First-principles data

formula & symmetry & system & method & remark & result \\
\hline
AsCuSiZr & P4/nmm & germanium-on-silicon substitution, 25% Ge-doped, at a (001) biaxial strain of +2% (ordered structure's axes) & LDA & - & electronic DOS in a window of about ±0.4 eV centered on the Fermi energy 0.216 states/eV per atom \\
white tin (tin) & - & - & PBEsol & - & electronic DOS in a window of about ±0.4 eV centered on the Fermi energy 0.510 states/eV per atom \\
C$_{3}$Hf$_{5}$N$_{2}$ & C2/m & - & LAK & - & electronic DOS in a window of about ±0.4 eV centered on the Fermi energy 0.207 states/eV per atom \\
Al$_{4}$CuPt & R-3m & - & LDA & - & electronic DOS in a window of about ±0.4 eV centered on the Fermi energy 0.347 states/eV per atom \\
Co$_{3}$PdSi$_{8}$ & Cmmm & neutral nitrogen interstitial, supercell of 24 atoms & r2SCAN & - & electronic DOS in a window of about ±0.4 eV centered on the Fermi energy 0.226 states/eV per atom \\
VS2 & P-3m1 & - & PBE+D3(BJ) & - & electronic DOS in a window of about ±0.4 eV centered on the Fermi energy 0.601 states/eV per atom \\
2H-lanthanum dibromide & - & scandium-on-lanthanum substitution, substituted fraction x = 1/8 & PBE+D3(BJ) & doubtful & electronic DOS in a window of about ±0.4 eV centered on the Fermi energy 0.851 states/eV per atom \\
Hf$_{4}$IrSi$_{8}$Zr$_{3}$ & Pm & - & optB88-vdW & - & electronic DOS in a window of about ±0.4 eV centered on the Fermi energy 0.405 states/eV per atom \\
Sn2CdSeTe2 & P3m1 & - & r2SCAN & - & electronic DOS in a window of about ±0.4 eV centered on the Fermi energy 0.118 states/eV per atom \\
lithium & Im-3m & - & r2SCAN & - & electronic DOS in a window of about ±0.4 eV centered on the Fermi energy 0.450 states/eV per atom \\
WRuSi & P31m & - & SCAN & doubtful: the average over energy may be far from the value at the Fermi level itself, and can even change the other way & electronic DOS in a window of about ±0.4 eV centered on the Fermi energy 0.791 states/eV per atom \\
CdSnSb2 & R3m & In substituting for Cd, 1 in 7 & rSCAN & - & electronic DOS in a window of about ±0.4 eV centered on the Fermi energy 0.188 states/eV per atom \\
hcp Ru & P63/mmc & neutral B interstitial, 36-atom cell & r2SCAN & - & electronic DOS in a window of about ±0.4 eV centered on the Fermi energy 0.774 states/eV per atom \\
Hf$_{2}$Nb$_{2}$S$_{10}$Zr & P1 & neutral hafnium-on-niobium antisite (site 1 of 2), supercell of 30 atoms & PBE+D3(BJ) & - & electronic DOS in a window of about ±0.4 eV centered on the Fermi energy 0.251 states/eV per atom \\
ordered NiGe$_{0.25}$Si$_{0.75}$ & R3 & iron-on-nickel substitution (next to 1 Ge, 6 Ni and 6 Si), doped with 25% iron & AM05 & - & electronic DOS in a window of about ±0.4 eV centered on the Fermi energy 0.377 states/eV per atom \\
HfNb3N4 & P-6m2 & neutral O interstitial, 32-atom cell & PBEsol & - & electronic DOS in a window of about ±0.4 eV centered on the Fermi energy 0.276 states/eV per atom \\
cubic tantalum carbide & - & - & PW91 & doubtful & electronic DOS in a window of about ±0.4 eV centered on the Fermi energy 0.302 states/eV per atom \\
Mo6AlSi & Pm-3 & neutral Al vacancy, 32-atom cell & PBE & - & electronic DOS in a window of about ±0.4 eV centered on the Fermi energy 0.479 states/eV per atom \\
ordered Ta$_{0.5}$Nb$_{0.5}$Al$_{3}$ & C2/m & zinc-on-aluminum substitution (next to 8 Al, 1 Nb and 3 Ta), substituted fraction x = 1/18 & revPBE & - & electronic DOS in a window of about ±0.4 eV centered on the Fermi energy 0.209 states/eV per atom \\
ScZn3 & P63/mmc & Hf substituting for Sc, 25% Hf & PBEsol & - & electronic DOS in a window of about ±0.4 eV centered on the Fermi energy 0.446 states/eV per atom \\
FeGa$_{2}$Ge$_{2}$W & P-4m2 & - & LDA & - & electronic DOS in a window of about ±0.4 eV centered on the Fermi energy 0.698 states/eV per atom; spin polarisation near the Fermi level -19.23 %; largest local spin magnetic moment μ$_{spin}$ 1.529 μ_B \\
NiSi2 & Fm-3m & Zn substituting for Ni, 6.25% Zn & PBE & doubtful & electronic DOS in a window of about ±0.4 eV centered on the Fermi energy 0.350 states/eV per atom \\
monoclinic BaBiO3 & C2/m & - & r²SCAN+D4 & - & electronic DOS in a window of about ±0.4 eV centered on the Fermi energy 0.034 states/eV per atom \\
Ga3Al3N5As & Cm & Zn substituting for Ga (site 3 of 3), 11.1% Zn & r2SCAN & doubtful & electronic DOS in a window of about ±0.4 eV centered on the Fermi energy 0.022 states/eV per atom \\
C15 HfMo$_{2}$ & - & scandium-on-hafnium substitution, doped with 25% scandium & r2SCAN & - & electronic DOS in a window of about ±0.4 eV centered on the Fermi energy 0.642 states/eV per atom \\
ordered NbSe$_{1.75}$Te$_{0.25}$ & P3m1 & - & GFN1-xTB (tight binding) & - & electronic DOS in a window of about ±0.4 eV centered on the Fermi energy 1.077 states/eV per atom \\
Ca$_{2}$InN & P2$_{1}$/m & sulfur-on-nitrogen substitution, substituted fraction x = 1/8 & LDA & - & electronic DOS in a window of about ±0.4 eV centered on the Fermi energy 0.258 states/eV per atom \\
SSe$_{3}$TaW & P3m1 & tellurium-on-sulfur substitution, substituted fraction x = 1/4 & LDA & - & electronic DOS in a window of about ±0.4 eV centered on the Fermi energy 0.358 states/eV per atom \\
ordered TiSi$_{0.5}$Ge$_{0.5}$ & Pmmm & - & PBEsol & - & electronic DOS in a window of about ±0.4 eV centered on the Fermi energy 0.653 states/eV per atom \\
AgS$_{3}$Ta & Cmcm & arsenic-on-sulfur substitution (4-fold site), substituted fraction x = 1/18 & AM05 & - & electronic DOS in a window of about ±0.4 eV centered on the Fermi energy 0.147 states/eV per atom \\
CHf$_{3}$N$_{2}$ & P2/m & oxygen-on-nitrogen substitution (site 1 of 3), doped with 12.5% oxygen & optB88-vdW & - & electronic DOS in a window of about ±0.4 eV centered on the Fermi energy 0.268 states/eV per atom \\
MoNbN2 & P-6m2 & neutral Mo vacancy, 36-atom cell & PBEsol & doubtful & electronic DOS in a window of about ±0.4 eV centered on the Fermi energy 0.328 states/eV per atom \\